| Crystal | Space group | System | Theory | Result |
|---|---|---|---|---|
| UFeGa5 | P4/mmm | +1% uniaxial strain along [110] | PBEsol | volume 16.7 Å³ per atom |
| C23H6F10O2S2 | P-1 | - | HISS | calculated smallest direct gap 2.171 eV |